Calculated properties

rev-vdW-DF2//r2SCAN+rVV10 predicts that the reaction RuO4 → RuO3* + O* at a full inhibitor layer of acetylacetone (enol) (bound by Hacac → C5H7O2* + ½ H2; 2.5 per nm²), less one molecule per cell, on clean ruthenium (0001) surface (1.57 nm² cell) (remark: not checked against measurements; other bonds change too) has a reaction energy to the adsorbed products, relative to the separated reactants of -5.39 eV.